Simulation summary

When a copper-for-hafnium substitution in zircon-type HfSiO4 (total spin moment of 2 μB in the -1 charge state and 1 μB in the -2 charge state) is calculated with HISS + one-dimensional multiphonon theory with HSE06 coupling (remark: from an extrapolated curve; other routes probably dominate; such values missed their lab check badly, and real capture can be far faster), the direct nonradiative multiphonon hole capture cross section at T = 300 K, initial charge state -2 is 2.7e-19 cm².
When Rh on Hf's site in HfZrO4 in Pc (net spin 1 μB at charge -4 and 0 μB at charge -5, in a metastable form at charge -4) is calculated with HISS + one-dimensional multiphonon theory with HSE06 coupling (remark: it has rearranged away from the named sites; one charge is never the lowest (negative U); the repulsion is overstated; such values missed their lab check badly, and real capture can be far faster), the σn (direct multiphonon, 300 K, q = -4) is 1.1e-21 cm².
When a beryllium-for-gallium substitution paired with a zinc-for-gallium substitution in GaN (total spin moment of 1 μB in the -1 charge state and 0 μB in the -2 charge state) is calculated with HISS + one-dimensional multiphonon theory with HSE06 coupling (remark: the pair isn't bound at some charges; such values missed their lab check badly, and real capture can be far faster), the σn (direct multiphonon, 300 K, q = -1) is 1.5e-23 cm².
We ran HSE06 + one-dimensional multiphonon theory on a gold-for-silicon substitution in zinc-blende SiGe (ordered alloy, total magnetic moment 1 μB for q = 0 and 0 μB for q = -1) (remark: the spin is unsure; from an extrapolated curve; other routes probably dominate; such values missed their lab check badly, and real capture can be far faster) and found that its direct nonradiative multiphonon hole capture cross section at T = 300 K, initial charge state -1 is 1.4e-18 cm², its direct nonradiative multiphonon hole capture cross section at T = 150 K, initial charge state -1 is 2.8e-21 cm², its direct nonradiative multiphonon hole capture cross section at T = 450 K, initial charge state -1 is 3.3e-17 cm², its Cp (300 K, direct multiphonon capture, defect charge q = -1 before capture) is 2.3e-11 cm³/s and its activation energy of the hole capture cross section near 300 K for charge state -1 is 0.22 eV.
When a carbon-for-silicon substitution paired with a vacant oxygen site in low quartz (SiO2) (net spin moment: 0 μB for charge 0, 1 μB for charge -1, metastable defect configuration for charge 0) is calculated with HSE06 + one-dimensional multiphonon theory (remark: it has rearranged away from the named sites; such values missed their lab check badly, and real capture can be far faster), the σn (direct multiphonon, 300 K, q = 0) is 1.1e-18 cm², the σn (direct multiphonon, 150 K, q = 0) is 7.5e-19 cm², the σn (direct multiphonon, 450 K, q = 0) is 1.7e-18 cm², the direct multiphonon electron capture coefficient at 300 K for the defect in charge state 0 is 1.9e-11 cm³/s and the thermal activation energy of σn near 300 K, electron capture at q = 0 is 0.02 eV.
We ran HISS + one-dimensional multiphonon theory with HSE06 coupling on a phosphorus-for-silicon substitution paired with a phosphorus-for-silicon substitution in β-Si3N4 in P63/m, hexagonal (total spin moment of 1 μB in the -1 charge state and 0 μB in the -2 charge state) (remark: it has rearranged away from the named sites; one charge is never the lowest (negative U); such values missed their lab check badly, and real capture can be far faster) and found that its σn (direct multiphonon, 300 K, q = -1) is 3.2e-19 cm².
When vanadium (V, which isn't a vacancy) on Zr's site in monoclinic ZrO2 in P21/c (net spin 0 μB at charge +1 and 1 μB at charge 0) is calculated with r2SCAN + one-dimensional multiphonon theory with HSE06 coupling (remark: from an extrapolated curve; other routes probably dominate; such values missed their lab check badly, and real capture can be far faster), the σn (direct multiphonon, 300 K, q = +1) is 4.9e-21 cm².
We ran HSE06 + one-dimensional multiphonon theory on a nitrogen-for-oxygen substitution in anatase TiO2 in I41/amd, tetragonal (net spin moment: 2 μB for charge +3, 1 μB for charge +2, metastable defect configuration for charge +2) (remark: one charge is never the lowest (negative U); from an extrapolated curve; such values missed their lab check badly, and real capture can be far faster) and found that its σn (direct multiphonon, 300 K, q = +3) is 2.5e-14 cm², its σn (direct multiphonon, 150 K, q = +3) is 5.1e-14 cm², its σn (direct multiphonon, 450 K, q = +3) is 1.5e-14 cm², its direct multiphonon electron capture coefficient at 300 K for the defect in charge state +3 is 3.1e-07 cm³/s and its thermal activation energy of σn near 300 K, electron capture at q = +3 is -0.03 eV.
When an indium substitutional paired with an indium substitutional in Si (total spin moment of 0 μB in the 0 charge state and 1 μB in the -1 charge state) is calculated with HSE06 + one-dimensional multiphonon theory (remark: from an extrapolated curve; such values missed their lab check badly, and real capture can be far faster), the σn (direct multiphonon, 300 K, q = 0) is 7.4e-17 cm², the σn (direct multiphonon, 150 K, q = 0) is 6.8e-17 cm², the σn (direct multiphonon, 450 K, q = 0) is 6.8e-17 cm², the direct multiphonon electron capture coefficient at 300 K for the defect in charge state 0 is 1.5e-09 cm³/s and the thermal activation energy of σn near 300 K, electron capture at q = 0 is 0.00 eV.
We ran r2SCAN + one-dimensional multiphonon theory with HSE06 coupling on a vacant gallium site in GaSb (total spin moment of 1 μB in the -2 charge state and 0 μB in the -3 charge state) (remark: depends on the cell's size; from an extrapolated curve; other routes probably dominate; such values missed their lab check badly, and real capture can be far faster) and found that its direct nonradiative multiphonon hole capture cross section at T = 300 K, initial charge state -3 is 6.3e-22 cm².
When a vacant oxygen site in ZrSiO4 in I41/amd, tetragonal (total spin moment of 0 μB in the +2 charge state and 1 μB in the +1 charge state) is calculated with r2SCAN + one-dimensional multiphonon theory with HSE06 coupling (remark: one charge is never the lowest (negative U); one vibration describes it poorly; other routes probably dominate; such values missed their lab check badly, and real capture can be far faster), the direct nonradiative multiphonon hole capture cross section at T = 300 K, initial charge state +1 is 4.1e-21 cm².
When a carbon-for-oxygen substitution paired with a vacant oxygen site in alpha-Al2O3 in R-3c, rhombohedral (net spin moment: 1 μB for charge -1, 0 μB for charge -2, metastable defect configuration for charge -2) is calculated with r2SCAN + one-dimensional multiphonon theory with HSE06 coupling (remark: such values missed their lab check badly, and real capture can be far faster), the σn (direct multiphonon, 300 K, q = -1) is 4.3e-18 cm².
We ran HISS + one-dimensional multiphonon theory with HSE06 coupling on Pd on C's site in C in Fd-3m (net spin 3 μB at charge -1 and 2 μB at charge -2) (remark: from an extrapolated curve; such values missed their lab check badly, and real capture can be far faster) and found that its σn (direct multiphonon, 300 K, q = -1) is 4.8e-20 cm².
We ran DD-r2SCAN + one-dimensional multiphonon theory with HSE06 coupling on an arsenic substitutional paired with a phosphorus substitutional in Ge (net spin moment: 1 μB for charge +1, 0 μB for charge 0, metastable defect configuration for charge 0) (remark: the pair isn't bound at some charges; such values missed their lab check badly, and real capture can be far faster) and found that its direct nonradiative multiphonon hole capture cross section at T = 300 K, initial charge state 0 is 7.2e-16 cm².
We ran HSE06 + one-dimensional multiphonon theory on a vacancy of O in alpha-quartz GeO2 in P3121 (net spin 1 μB at charge +1 and 0 μB at charge 0, in a metastable form at charge +1) (remark: one charge is never the lowest (negative U); such values missed their lab check badly, and real capture can be far faster) and found that its direct nonradiative multiphonon hole capture cross section at T = 300 K, initial charge state 0 is 3.1e-15 cm², its direct nonradiative multiphonon hole capture cross section at T = 150 K, initial charge state 0 is 4.7e-15 cm², its direct nonradiative multiphonon hole capture cross section at T = 450 K, initial charge state 0 is 2.3e-15 cm², its Cp (300 K, direct multiphonon capture, defect charge q = 0 before capture) is 1.1e-08 cm³/s and its activation energy of the hole capture cross section near 300 K for charge state 0 is -0.02 eV.
When a calcium-for-hafnium substitution paired with a vacant oxygen site in monoclinic HfO2 (3-fold Hf-coordinated O site, mean distance 2.08 Å, total magnetic moment 0 μB for q = +2 and 1 μB for q = +1, metastable configuration for q = +2) is calculated with HSE06 + one-dimensional multiphonon theory (remark: may be a broken-symmetry spin state; one charge is never the lowest (negative U); the host also self-traps holes; from an extrapolated curve; such values missed their lab check badly, and real capture can be far faster), the direct nonradiative multiphonon hole capture cross section at T = 300 K, initial charge state +1 is 4.6e-19 cm², the direct nonradiative multiphonon hole capture cross section at T = 150 K, initial charge state +1 is 2.8e-21 cm², the direct nonradiative multiphonon hole capture cross section at T = 450 K, initial charge state +1 is 4.8e-18 cm², the Cp (300 K, direct multiphonon capture, defect charge q = +1 before capture) is 3.1e-12 cm³/s and the activation energy of the hole capture cross section near 300 K for charge state +1 is 0.17 eV.